DFT results

compound & space group & theory & volume per atom [A^3/atom] \\
\hline
LaNi$_2$Ge$_2$ & I4/mmm, tetragonal & PBEsol & 16.9 \\
ordered W$_{0.25}$Mo$_{0.75}$ & C2/m, monoclinic & PBEsol & 15.4 \\
Ca$_3$LaIn$_4$ & I$\bar{4}$m2, tetragonal & PBEsol & 28.0 \\
Ga$_2$Te$_5$ (digallium pentatelluride) & I4/m, tetragonal & SevenNet-l3i5 (machine-learned potential) & 33.2 \\